Calculated properties

Crystal & Symmetry & Case & Method & Result \\
\hline
Hf5Al2N3 & #166 & +0.5% [11-20] uniaxial strain & r2SCAN & c-axis length 50.78 Å; D_calc 11.06 g/cm³; avg. NN distance rNN 2.378 Å; shortest bond length from Hf to its first coordination sphere 2.232 Å; maximum distance from Hf to its first-shell neighbors 2.285 Å; strain averaged over the two transverse directions -0.113 % \\
ScZr2Rh4Zn & #166 & biaxially strained by +3% in the (11-20) plane & r2SCAN & c-axis length 22.85 Å; D_calc 8.771 g/cm³; avg. NN distance rNN 2.710 Å; shortest bond length from Zn to its first coordination sphere 2.726 Å; maximum distance from Zn to its first-shell neighbors 3.232 Å; strain along the (11-20) plane normal -3.657 % \\